Crystal & Symmetry & Case & Functional & Remark & Result \\
\hline
CuInZrSe₃ & Cmcm, no. 63 & - & r2SCAN & - & specific heat capacity at constant volume cV (T = 298 K) 0.285 J g⁻¹ K⁻¹ \\
BaZnSbF & P4/nmm, no. 129 & conduction-band electrons & r2SCAN+SOC & The undoped crystal's own electrons and holes change the coefficient by 10 μV/K or more up to 10²⁰ per cm³ at 300 K, up to 10²⁰ at 600 K and up to 10²⁰ at 900 K, and the second set's often at heavier doping and lower temperature too. Those values, of which some even have their sign reversed, hang on the gap, and on giving electrons and holes the same relaxation time. r2SCAN can close a real gap & Seebeck coefficient at 600 K and a carrier concentration of 1e+18 cm⁻³ 0 μV/K; Seebeck coefficient at 600 K and a carrier concentration of 1e+19 cm⁻³ -2 μV/K; Seebeck coefficient at 600 K and a carrier concentration of 1e+20 cm⁻³ -16 μV/K \\
wolframite-type NiMoO₄ & - & 600 K & r2SCAN+U & - & phonon frequency below which 50% of the heat is carried 89 1/cm; phonon frequency below which 90% of the heat is carried 263 1/cm \\
BaBiO(AsO₄) & P1̄, no. 2 & conduction-band electrons & HSE06+SOC & - & Seebeck coefficient at room temperature and a carrier concentration of 1e+18 cm⁻³ -576 μV/K; Seebeck coefficient at room temperature and a carrier concentration of 1e+19 cm⁻³ -380 μV/K; Seebeck coefficient at room temperature and a carrier concentration of 1e+20 cm⁻³ -198 μV/K; Seebeck coefficient at room temperature and a carrier concentration of 1e+21 cm⁻³ -72 μV/K \\
2H β-GaSe & - & conduction-band electrons & PBEsol on HSE06 bands & Along at least one direction, the mobility isn't converged; The power factor isn't converged with the carriers' mesh of wavevectors & drift mobility along the a axis at room temperature 360 cm2/V·s; 300 K charge-carrier drift mobility parallel to the c-axis 280 cm2/V·s \\
ZnBeSi₂N₄ & I4̄, no. 82 & - & r2SCAN & - & elastic stiffness C11 351 GPa; elastic stiffness C12 145 GPa; elastic stiffness C13 168 GPa; elastic stiffness C33 365 GPa; elastic stiffness C44 210 GPa; elastic stiffness C66 190 GPa \\
CuCrHfS₄ & Cm, no. 8 & - & r2SCAN & - & frequency of the highest phonon mode 397 1/cm; zone-center wavenumber νLO of the highest longitudinal mode 392 1/cm; average phonon frequency 215 1/cm; Debye temperature θD from the average phonon frequency 413 K; widest gap in the phonon density of states 0 1/cm; zero-point vibrational energy 40.0 meV/atom \\
MgZrN₂ & Pnma, no. 62 & - & r2SCAN & - & average volume per atom 13.3 Å^3/atom \\